compound; symmetry; case; method; average distance d_avg from Pt to the 14 nearest atoms [Å]
orthorhombic RuPtCuAl3; Cmmm; superlattice with 1/1 periodicity; r2SCAN; 2.791